Calculated properties

Task: estimate the r²SCAN result for a vacant O site near the interface of orthorhombic-phase Hf0.5Zr0.5O2(100) on amorphous SiO2 (3.0 Å into the orthorhombic Hf0.5Zr0.5O2 from interface 1, total charge +2, reaction: H in the O vacancy + H on a nearby anion → the vacancy + H2) (remark: one path at one site in one model; the reactants have a lower arrangement; only H's modes are counted; not checked against measurements).
Answer: zero-point correction to the forward barrier (with hydrogen) -0.101 eV, zero-point correction to the forward barrier (with deuterium) -0.071 eV, zero-point correction to the reverse barrier (with hydrogen) -0.079 eV, zero-point correction to the reverse barrier (with deuterium) -0.056 eV, zero-point correction to the reaction energy (with hydrogen) -0.022 eV and zero-point correction to the reaction energy (with deuterium) -0.015 eV

Task: estimate the r²SCAN result for a Ge dangling bond (backed by two Si and one Ge) near the interface of SiO2 on relaxed Si0.5Ge0.5(001) (0.5 Å into the Si0.5Ge0.5 from interface 2, total charge 0, reaction: Ge-H → H in one of that atom's back bonds) (remark: one path at one site in one model; the products have a lower arrangement; only H's modes are counted, with one too many at the saddle; the same calculation in HSE06 missed its lab check).
Answer: zero-point correction to the forward barrier (with hydrogen) -0.051 eV, zero-point correction to the forward barrier (with deuterium) -0.036 eV, zero-point correction to the reverse barrier (with hydrogen) -0.019 eV, zero-point correction to the reverse barrier (with deuterium) -0.014 eV, zero-point correction to the reaction energy (with hydrogen) -0.031 eV and zero-point correction to the reaction energy (with deuterium) -0.022 eV

Q: What does r²SCAN give for an As dangling bond with mixed Al/Ga/In back bonds (one of each) near the As-terminated In0.5Ga0.5As(001)/Al2O3 interface (1.1 Å into the In0.5Ga0.5As from interface 1, the upper As-terminated (001) face of In0.5Ga0.5As against Al2O3, total charge 0, reaction: among the atoms of As-H + HF, a step that breaks As-H, Al-O and F-H and forms As-As, O-Al, O-Al, Al-O, Al-O and H-H) (remark: one path at one site in one model; a more direct path may be much lower; an end point may not be fully relaxed; may include a change elsewhere in the stack; only H's modes are counted, with one too many at the saddle; not checked against measurements)?
A: The zero-point correction to the forward barrier (with hydrogen) is -0.091 eV, the zero-point correction to the forward barrier (with deuterium) is -0.064 eV, the zero-point correction to the reverse barrier (with hydrogen) is -0.051 eV, the zero-point correction to the reverse barrier (with deuterium) is -0.036 eV, the zero-point correction to the reaction energy (with hydrogen) is -0.040 eV and the zero-point correction to the reaction energy (with deuterium) is -0.028 eV.

Q: What does rev-vdW-DF2 give for the reaction Mo((CH3)3CN)2(N(CH3)2)2* → Mo(CH3C(CH2)(CH3)N)((CH3)3CN)(N(CH3)2)2* + H* on Si-terminated Mo3Si(110)?
A: The zero-point correction to the forward barrier is -0.15 eV.

Task: estimate the r²SCAN result for an In dangling bond (backed by two P and one O) near the interface of Al2O3 on In-terminated InP(001) (0.4 Å into the InP from interface 2, the lower cation-terminated (001) face of InP against Al2O3, total charge 0, reaction: In-H → H in one of that atom's back bonds) (remark: one path at one site in one model; the bonds that change differ from those named; the products have a lower arrangement; only H's modes are counted; not checked against measurements).
Answer: zero-point correction to the forward barrier (with hydrogen) -0.047 eV, zero-point correction to the forward barrier (with deuterium) -0.033 eV, zero-point correction to the reverse barrier (with hydrogen) -0.094 eV, zero-point correction to the reverse barrier (with deuterium) -0.067 eV, zero-point correction to the reaction energy (with hydrogen) 0.048 eV and zero-point correction to the reaction energy (with deuterium) 0.034 eV

Q: What does r²SCAN give for a Ge dangling bond (backed by three Ge) near the interface of GeO2 on Ge(001) (1.5 Å into the Ge from interface 2, total charge -1, reaction: Ge-H → H in one of that atom's back bonds) (remark: one path at one site in one model; only H's modes are counted; not checked against measurements)?
A: The zero-point correction to the forward barrier (with hydrogen) is -0.048 eV, the zero-point correction to the forward barrier (with deuterium) is -0.034 eV, the zero-point correction to the reverse barrier (with hydrogen) is -0.005 eV, the zero-point correction to the reverse barrier (with deuterium) is -0.004 eV, the zero-point correction to the reaction energy (with hydrogen) is -0.043 eV and the zero-point correction to the reaction energy (with deuterium) is -0.031 eV.

Q: What does r²SCAN give for V_O defect in the interface region of HfO2 on Ge(001) (5.7 Å into the amorphous HfO2 from interface 1, the upper (001) face of Ge against HfO2, total charge +1, reaction: H in the O vacancy → the vacancy + H on a nearby anion) (remark: one path at one site in one model; may include a change elsewhere in the stack; only H's modes are counted; not checked against measurements)?
A: The zero-point correction to the forward barrier (with hydrogen) is -0.079 eV, the zero-point correction to the forward barrier (with deuterium) is -0.056 eV, the zero-point correction to the reverse barrier (with hydrogen) is -0.190 eV, the zero-point correction to the reverse barrier (with deuterium) is -0.135 eV, the zero-point correction to the reaction energy (with hydrogen) is 0.112 eV and the zero-point correction to the reaction energy (with deuterium) is 0.079 eV.

Q: What does r²SCAN give for a threefold-coordinated Ga with a dangling bond, bonded to two Sb and one O, near the interface of Al2O3 on the Ga-terminated GaSb(001) surface (0.2 Å into the GaSb from interface 1, the upper cation-terminated (001) face of GaSb against Al2O3, total charge 0, reaction: Ga• + HF → Ga-F + H) (remark: one path at one site in one model; the released atom ends up bonded, not free; an end point may not be fully relaxed; a higher saddle may be missing; more than one step, with one saddle converged; the path dips below its start; the path dips below its end; the reactants have a lower arrangement; the products have a lower arrangement; only H's modes are counted; not checked against measurements)?
A: The zero-point correction to the forward barrier (with hydrogen) is -0.046 eV, the zero-point correction to the forward barrier (with deuterium) is -0.033 eV, the zero-point correction to the reverse barrier (with hydrogen) is 0.063 eV, the zero-point correction to the reverse barrier (with deuterium) is 0.045 eV, the zero-point correction to the reaction energy (with hydrogen) is -0.110 eV and the zero-point correction to the reaction energy (with deuterium) is -0.078 eV.

Task: estimate the r²SCAN result for a Si dangling bond (backed by three Si, a model of the Pb1 centre) near the interface of SiO2 on (001)-oriented Si (structure model 2) (1.1 Å into the Si from interface 2, total charge +1, reaction: Si-H → H in one of that atom's back bonds) (remark: one path at one site in one model; only H's modes are counted; the same calculation in HSE06 missed its lab check).
Answer: zero-point correction to the forward barrier (with hydrogen) -0.064 eV, zero-point correction to the forward barrier (with deuterium) -0.045 eV, zero-point correction to the reverse barrier (with hydrogen) -0.047 eV, zero-point correction to the reverse barrier (with deuterium) -0.033 eV, zero-point correction to the reaction energy (with hydrogen) -0.017 eV and zero-point correction to the reaction energy (with deuterium) -0.012 eV

Task: estimate the r²SCAN result for nitrogen vacancy (V_N) in the vicinity of the Al2O3/GaN(0001) interface (6.1 Å into the GaN from interface 2, the N face, (000-1), of GaN against Al2O3, total charge +2, reaction: H in the N vacancy → the vacancy + H on a nearby anion) (remark: one path at one site in one model; the products have a lower arrangement; only H's modes are counted; not checked against measurements).
Answer: zero-point correction to the forward barrier (with hydrogen) 0.010 eV, zero-point correction to the forward barrier (with deuterium) 0.007 eV, zero-point correction to the reverse barrier (with hydrogen) -0.158 eV, zero-point correction to the reverse barrier (with deuterium) -0.111 eV, zero-point correction to the reaction energy (with hydrogen) 0.167 eV and zero-point correction to the reaction energy (with deuterium) 0.118 eV

Q: What does r²SCAN give for a regular Si-O bond near the interface of monoclinic HfO2(001) on amorphous SiO2 (0.6 Å into the amorphous SiO2 from interface 1, total charge 0, reaction: Si-O + a free H atom → Si• + H-O) (remark: one path at one site in one model; the bonds that change differ from those named; only H's modes are counted, with one too many at the saddle; not checked against measurements)?
A: The zero-point correction to the forward barrier (with hydrogen) is 0.057 eV, the zero-point correction to the forward barrier (with deuterium) is 0.040 eV, the zero-point correction to the reverse barrier (with hydrogen) is -0.230 eV, the zero-point correction to the reverse barrier (with deuterium) is -0.163 eV, the zero-point correction to the reaction energy (with hydrogen) is 0.287 eV and the zero-point correction to the reaction energy (with deuterium) is 0.203 eV.

Task: estimate the r²SCAN result for a threefold-coordinated C adatom atop a second-layer C, bonded to three Si and carrying a dangling bond, near the SiO2/4H-SiC interface on the polar faces (0.5 Å into the amorphous SiO2 from interface 1, the Si face, (0001), of 4H-SiC against SiO2, total charge 0, reaction: among the atoms of C• + H2O, a step that breaks Si-C and O-H and forms C-H) (remark: one path at one site in one model; a more direct path may be much lower; the start is hardly a minimum; only H's modes are counted, with one too many at the saddle; not checked against measurements).
Answer: zero-point correction to the forward barrier (with hydrogen) -0.006 eV, zero-point correction to the forward barrier (with deuterium) -0.004 eV, zero-point correction to the reverse barrier (with hydrogen) 0.036 eV, zero-point correction to the reverse barrier (with deuterium) 0.026 eV, zero-point correction to the reaction energy (with hydrogen) -0.042 eV and zero-point correction to the reaction energy (with deuterium) -0.030 eV